- wurtzite GaN co-doped with Li (12.5% of cation sites) and P (12.5% of cation sites), σ = 0, single SQS configuration, Ga₃₆Li₆P₆N₄₈: r2SCAN+rVV10 (remark: not checked against measurements) a-axis length 3.151 Å, c lattice parameter 5.151 Å
- monoclinic zirconium oxide (space group P2₁/c), titanium interstitial defect: DFT-HSE06 (remark: a lower state may be missing; a charge may not be stable; this method missed its lab check) lowest stable defect charge state -2 e
- the reaction Zn(C2H5)(dmap)* → Zn(dmap)* + C2H5* on Ni(111), dmap: 1-dimethylamino-2-propoxide: r2SCAN+rVV10//rev-vdW-DF2 (remark: the same calculation in rev-vdW-DF2 missed its lab check) forward barrier E_a,fwd, referenced to the adsorbed reactant 0.19 eV, transition-state energy referenced to the vapor-phase reactant -2.64 eV
- interstitial C at the asymmetric 52.2° grain boundary (3 -4 0)/(2 -11 10) (Σ75) in fcc Rh, site ranked 128 of 141 from the most stable by a learned potential, 0.92 solute atoms per nm²: PBEsol + Landauer transport (remark: the same calculation in r2SCAN missed its lab check on pure metals' clean boundaries) impurity-induced excess boundary resistance (resistance × area) 0.052 fΩ m², specific resistance (resistance × area) 0.475 fΩ m², ⟨R⟩ for electrons impinging from the (3 4̄ 0) grain 52.7 %, ⟨R⟩ for electrons impinging from the (2 1̄1 10) grain 52.1 %, area-normalized Landauer conductance 1.102 ×10¹⁵ S/m²
- Sn on Ta's site in amorphous Ta50Si20N30, mean over sites: RPBE on r2SCAN geometries (remark: not checked against measurements; a learned potential made the glass; some hops differ from the host atom's; sites were chosen for an easy hop of the host's atom) attractive interaction energy with a neighbouring Ta vacancy (negative if repulsive) 0.71 eV
- amorphous Si2N2O with 1.7 NH2, 3.4 OH and 3.4 NH per nm², reaction N-H* + SiH3Me → N-SiH2Me* + H2 (SiH3Me = methylsilane), 1.18 nm² cell: r2SCAN+rVV10 (remark: this method missed its lab check on barriers; its edge-sharing tetrahedra may be unusually reactive; one patch of a glass that a learned potential made; the slab has a lower form) ΔE‡ (from the adsorbed state) 1.53 eV, energy of the transition state with respect to the separated reactants 1.14 eV
- amorphous oxide with a metal composition of In:Ga:Zn = 1:4:1, O atom (bonded to 2 Ga and 1 Zn; 3.81 Å from the defect) at interstitial H (charge -1; as H on metal; nearest metals Ga at 1.5 Å, Zn at 1.7 Å, Ga at 2.9 Å, Ga at 3.3 Å and Ga at 3.4 Å): LAK on r2SCAN geometries (remark: such values missed their lab check; a learned potential made the glass; usually not the lowest form at this charge) oxygen-17 quadrupolar coupling C_Q 4.81 MHz
- indium(III) phosphide (InP), manganese atom occupying an indium lattice site: r2SCAN+rVV10 Bader charge of the Mn atom in charge state 0 1.04 e, Bader charge of the Mn atom in charge state -1 1.02 e
- Ru(cyclo-CH₂CHCHCHCHCH)(C₆H₆)* → Ru(C₆H₆)* + cyclo-CH₂CHCHCHCHCH* on Ru(101̄1): r2SCAN+rVV10//rev-vdW-DF2 (remark: the same calculation in rev-vdW-DF2 missed its lab check) forward barrier E_a,fwd, referenced to the adsorbed reactant 0.26 eV
- cubic molybdenum (Mo) (space group Im3̄m), Mo-site Li at the energy barrier top for 1/2[11̄1] shear on (110): RPBE on r2SCAN geometries (remark: not checked against measurements) ΔE_seg (site adjacent to the fault plane, nearest position, negative = segregation favored) -0.397 eV
- a-InGaZnO₄ obtained at a quenching rate of 270 K ps⁻¹, O atom (bonded to 2 In and 1 Ga; 3.18 Å from the defect) at an O vacancy holding two H (charge 0; as two H on metals; the missing O was bonded to 3 Zn; nearest metals Zn at 1.6 Å, Zn at 2.1 Å, Zn at 2.3 Å, Zn at 3.1 Å and In at 3.7 Å): DFT-r2SCAN (remark: such values missed their lab check; a learned potential made the glass) oxygen-17 quadrupolar coupling C_Q 4.36 MHz, electric field gradient asymmetry parameter 0.55
- a Si dangling bond (backed by two Ge and one O) near the interface of HfO2/SiO2 on Si0.75Ge0.25(001) strained to Si, 0.4 Å into the Si0.75Ge0.25 from interface 4, the lower (001) face of Si0.75Ge0.25 against SiO2, total charge -1, reaction: Si-H + H in a bond of the channel → bare Si + H2: r2SCAN + transition-state theory with a kT/h prefactor (remark: one path at one site in one model; the bonds that change differ from those named; an end point may not be fully relaxed; the same calculation in HSE06 missed its lab check) log10 of the forward rate constant (s⁻¹) from the ZPE-corrected barrier at 125 °C -3.6, log10 of the forward rate constant (s⁻¹) from the ZPE-corrected barrier at 400 °C 3.4
- reaction Ir(cyclo[CCH2CH2CHCHCH2CH2CH])(EtCp)* → Ir(EtCp)* + cyclo[CCH2CH2CHCHCH2CH2CH]* on Ir(111): harmonic transition-state theory on RPBE//rev-vdW-DF2 (remark: no saddle was found on the path) log10 k_fwd (s⁻¹) at 200 °C 1.2, log10 k_fwd (s⁻¹) at 300 °C 3.6, log10 k_fwd (s⁻¹) at 400 °C 5.3, base-10 logarithm of the per-site reverse rate constant in s⁻¹ at 300 °C and unit coverages -1.9
- an isolated pair of neutral Ga and Rh atoms, lowest electronic state found, classical scattering by the repulsive part of the potential, by centre-of-mass energy: scalar-relativistic LDA (remark: not checked against measurements) momentum-transport cross section for collisions at 100 eV 4.19 Å², momentum-transport cross section for collisions at 300 eV 2.68 Å², momentum-transport cross section for collisions at 1000 eV 1.46 Å², momentum-transport cross section for collisions at 3000 eV 0.796 Å²
- gas-phase dissociative electron attachment e⁻ + Cu(OH)(dmap) → Cu(dmap) + OH⁻, dmap: 1-dimethylamino-2-propoxo: r2SCAN-D4//ωB97X-D3(BJ) (remark: not checked against measurements) thermochemical threshold E_th(0 K) 2.03 eV
- gaseous Mo(NtBu)Br, name: bromo(tert-butylimido)molybdenum: ωB97M-V without VV10//ωB97X-D3(BJ) (remark: not checked against measurements) average static electronic dipole polarizability 19.6 Å3
- beta-trisilicon tetranitride (space group P6₃/m), magnesium atom occupying a silicon lattice site complexed with an oxygen atom occupying a nitrogen lattice site, charge +1, spin 1, on the N site with 3 Si at a mean 1.74 Å, about C1 symmetry, nucleus: Si with 4 N at 1.71 to 1.74 Å, 4.12 Å from the atom with the most spin: DD-PBE0 on HSE06 geometries Voronoi atomic spin population ρ -0.002 electrons
- wurtzite GaN with Mg on 16.7% of the cation sites and Nb on 8.33% of the cation sites, stress-free, one quasi-random Ga36Mg8Nb4N48 cell, single domain: DFT (LDA) (remark: not checked against measurements) stiffness tensor element c11 307 GPa, stiffness tensor element c12 132 GPa, stiffness tensor element c13 106 GPa, stiffness tensor element c33 310 GPa, stiffness tensor element c44 79 GPa
- gaseous InMe⁺, doublet, cation of: methylindium: ωB97X-D3(BJ) zero-point vibrational energy 0.921 eV, lowest harmonic vibrational wavenumber 243 cm⁻¹, highest ν_harm 3237 cm⁻¹
- bixbyite In2O3 (space group Ia-3), Mg on In's site next to Si on In's site, charge 0, on the In site with 6 O at 2.13 to 2.23 Å: DFT-r2SCAN atoms-in-molecules (AIM) charge of one oxygen atom 1.1 Å from the defect's center -1.52 e, atoms-in-molecules (AIM) charge of one oxygen atom 2.4 Å from the defect's center -1.35 e, atoms-in-molecules (AIM) charge of one oxygen atom 2.5 Å from the defect's center -1.49 e, atoms-in-molecules (AIM) charge of one oxygen atom 2.6 Å from the defect's center -1.48 e, mean Bader charge on 2 O atoms at 2.7 Å from the defect centre -1.33 e, atoms-in-molecules (AIM) charge of one oxygen atom 3.2 Å from the defect's center -1.27 e
- Al/Ni-terminated NiAl(110) with one Al atom 4.2 Å below the surface replaced by Sn: RPBE on rescaled rev-vdW-DF2 geometries (remark: the same calculation in rev-vdW-DF2 missed its lab check on pure metals) formation energy of substitutional Sn on the Al site (relative to bulk solid α-Sn and Al) 1.66 eV
- reaction Al(CH3CH(CH2)CH3)(N(CH3)2)* → Al(N(CH3)2)* + CH3CH(CH2)CH3* on Al-terminated Al3Ti(110): optB88-vdW//rev-vdW-DF2 (remark: this method puts whole depositions too far uphill) energy of reaction with all species adsorbed separately 0.97 eV
- La-doped wurtzite Al₀.₆₇Sc₀.₃₃N with La on 16.7% of cation sites, (0001) film under -3% biaxial strain, one quasirandom Al₂₄Sc₁₆La₈N₄₈ supercell, lowest of the unconstrained polarization-reversal paths found, 48 f.u. reversed: DFT (LDA) (remark: not checked against measurements) polarisation switching barrier 39.1 meV per formula unit
- diamond (carbon), antimony on a lattice site, zero net charge, N↑ − N↓ = 1: DFT-r2SCAN (remark: rough, as its electronic state depends on the k-points) Sb–C distance to the 3 nearest C neighbors 1.88 Å, distance between Sb and its 4th closest C neighbour 1.90 Å